Simulation summary

With GGA-PBEsol, we obtain for InScGe2O7 (C2/m) a median optical excitation energy of 8.534 eV.
With HSE, we obtain for Zn₃Mg₃Se₅Te (P3m1) a calculated bandgap of 1.86 eV.